First-principles data

[DD-PBE0] nitrogen substituting for oxygen in amorphous indium gallium oxide with In:Ga = 1:5, at the oxygen site bound to gallium at 1.86 and 1.89 Å and to indium at 2.08 Å before defect formation (remark: a learned potential made the glass; not checked against measurements, and a related check on crystals missed; one site in one model; includes a lasting rearrangement of the glass): (+1/-1) CTL below the CBM = 2.17 eV, (+1/-1) CTL above the VBM = 2.26 eV
[HSE06 (relaxed in HSE06)] vacant O site in amorphous Ga–Zn oxide (Ga:Zn = 1:5), simulation cell of 150 atoms, sample ID 7 (remark: a learned potential made the glass; not checked against measurements; the RPA puts such levels lower in energy): defect level +2/0 below EC (positive = below the CBM), with each charge state at its minimum-energy site = -0.13 eV
[r²SCAN] oxygen interstitial (O_i) in low-density amorphous InGaZnO4, density 4.75 g/cc, averaged over sites (remark: a learned potential made the glass; not checked against measurements, and a related check on crystals missed; the RPA puts such levels lower in energy): (0/-2) CTL below the CBM = 1.01 eV
[HSE06 (relaxed in HSE06)] an O vacancy in amorphous In-Ga-Zn oxide (In:Ga:Zn = 1:3:2), 168-atom sample no. 1 (remark: a learned potential made the glass; not checked against measurements; the RPA puts such levels lower in energy; corrected for the glass's own relaxation): defect level +2/0 below EC (positive = below the CBM), with each charge state at its minimum-energy site = -0.08 eV
[DD-PBE0] N on O's site in amorphous Ga-Zn oxide (Ga:Zn = 2:1), mean over sites (remark: a learned potential made the glass; not checked against measurements, and a related check on crystals missed; a single hole may be bound too weakly): (+1/0) CTL below the CBM = 2.11 eV, (0/-1) CTL below the CBM = 1.92 eV, (+1/0) CTL above the VBM = 2.32 eV, (0/-1) CTL above the VBM = 2.51 eV
[HISS] O-site F dopant in amorphous InGaZnO (In/Ga/Zn = 2/1/1), at the oxygen site bound to gallium at 1.86 and 1.90 Å and to indium at 2.05 Å before defect formation (remark: a learned potential made the glass; not checked against measurements; one site in one model; one of its charges may have a lower form; includes a lasting rearrangement of the glass): (+1/-1) CTL below the CBM = 0.03 eV
[HSE06 (relaxed in HSE06)] amorphous In2O3 containing an O_i defect, site hosting a peroxo group at defect charge 0, one O bound to two In (2.15, 2.40 Å) and the other to three In (2.20, 2.23, 2.26 Å) (remark: a learned potential made the glass; not checked against measurements, and a related check on crystals missed; one site in one model; a lower form of another sort isn't counted): (0/-1) CTL below the CBM = -0.09 eV, (-1/-2) CTL below the CBM = 1.21 eV, (0/-1) CTL above the VBM = 2.10 eV, (-1/-2) CTL above the VBM = 0.80 eV
[HSE] nitrogen substituting for oxygen in amorphous gallium zinc oxide with Ga:Zn = 5:1, at the oxygen site bound to gallium at 1.81 and 1.92 Å and to zinc at 2.02 Å before defect formation (remark: a learned potential made the glass; not checked against measurements, and a related check on crystals missed; a single hole may be bound too weakly; one site in one model): (+1/0) CTL below the CBM = 1.53 eV, (0/-1) CTL below the CBM = 1.51 eV, (+1/0) CTL above the VBM = 1.87 eV, (0/-1) CTL above the VBM = 1.88 eV
[r²SCAN] H_i in a-Sn-Zn-O (Sn:Zn = 1:1), simulation cell of 155 atoms, sample ID 1 (remark: a learned potential made the glass; not checked against measurements; the RPA puts such levels lower in energy): E_CBM − ε(+1/-1) for the lowest-energy site at each q (hydride only at q = -1) = -1.24 eV, defect level +1/-1 below EC (positive = below the CBM), with each charge state at its minimum-energy site = -0.61 eV
[DD-PBE0] O_i in a-Ga-Zn-O (Ga:Zn = 1:2), at a site where it rests at charge 0 as a peroxide ion, with O bonded to Zn at 1.97 Å, Zn at 2.04 Å, Zn at 2.20 Å, and O bonded to Zn at 2.01 Å, Ga at 2.20 Å, Zn at 2.50 Å (remark: a learned potential made the glass; not checked against measurements, and a related check on crystals missed; one site in one model): (0/-2) CTL below the CBM = 1.62 eV
[HSE] O adatom on free-standing monolayer h-BN (remark: the carrier is lower when delocalised; the conduction band edge is a weakly bound state; such values missed their lab check): (+1/0) CTL below the CBM = 7.09 eV
[DD-RSH-CAM] ordered Sc0.125Al0.875N (Cm, No. 8), interstitial tungsten atom, ordered phase of the alloy (remark: a lower state may be missing; spin-orbit coupling matters here, and is left out; less sure for a partly filled d or f shell; this method missed its lab check): (+1/0) CTL below the CBM = 1.36 eV, (0/-2) CTL above the VBM = 5.38 eV, (0/-2) CTL below the CBM = 0.63 eV
[r²SCAN] H_i in a-In-Sb-O (In:Sb = 5:1), averaged over sites (remark: a learned potential made the glass; not checked against measurements; the RPA puts such levels lower in energy; some of its traps are shallow in r2SCAN, and may ionise in a larger cell): (+1/-1) CTL below the CBM = -1.00 eV, E_CBM − ε(+1/-1), with any energy-lowering hop made in each charge state = -1.04 eV
[DD-PBE0] interstitial O2 molecule in amorphous In-Ga-Zn oxide (In:Ga:Zn = 5:1:3), at a site beside a void where it rests at charge 0 as a triplet O2 molecule, with O bonded to Zn at 2.18 Å, Zn at 2.28 Å, and O bonded to In at 2.60 Å (remark: a learned potential made the glass; not checked against measurements, and a related check on crystals missed; one site in one model): (-1/-2) CTL below the CBM = 0.52 eV
[DD-PBE0] fluorine substituting for oxygen in amorphous gallium zinc oxide with Ga:Zn = 1:1, at the oxygen site bound to gallium at 1.84 and 1.89 Å and to zinc at 1.91 Å before defect formation (remark: a learned potential made the glass; not checked against measurements; one site in one model; one of its charges may have a lower form; includes a lasting rearrangement of the glass): (+1/-1) CTL below the CBM = 0.36 eV
[HISS] H_i in a-In-W-O (In:W = 5:1), averaged over sites (remark: a learned potential made the glass; not checked against measurements; single trapped electrons weren't searched, and may be lower in hybrids): (+1/-1) CTL below the CBM = -0.11 eV, E_CBM − ε(+1/-1), with any energy-lowering hop made in each charge state = -0.08 eV, energy below the CB edge at which the +1 and -1 charge states have equal formation energies (only the hydride counted for -1) = -0.45 eV
[DD-PBE0] vacant O site in amorphous In–Nb oxide (In:Nb = 5:1), averaged over sites (remark: a learned potential made the glass; not checked against measurements; single trapped electrons weren't searched, and may be lower in hybrids; at some sites another trap is over 1 eV lower): (+2/0) level depth below EC, both charge states fixed at one site = 0.15 eV
[r²SCAN] interstitial H in amorphous In-Si oxide (In:Si = 5:1), mean over samples (remark: a learned potential made the glass; not checked against measurements; the RPA puts such levels lower in energy): E_CBM − ε(+1/-1) for the lowest-energy site at each q (hydride only at q = -1) = -1.13 eV
[HSE06 (relaxed in HSE06)] an O vacancy in amorphous In-W-Zn oxide (In:W:Zn = 3:1:2), mean over sites (remark: a learned potential made the glass; not checked against measurements; the RPA puts such levels lower in energy; single trapped electrons weren't searched, and may be lower in hybrids; at some sites another trap is over 1 eV lower): (+2/0) level depth below EC, both charge states fixed at one site = 0.48 eV
[HSE] interstitial molecular O2 in amorphous indium gallium oxide (In:Ga = 3:1), void-adjacent site, where it sits as a triplet O2 molecule at charge 0, O–In bonds of 2.36 and 2.50 Å (remark: a learned potential made the glass; not checked against measurements, and a related check on crystals missed; one site in one model; includes a lasting rearrangement of the glass): (-1/-2) CTL below the CBM = 0.28 eV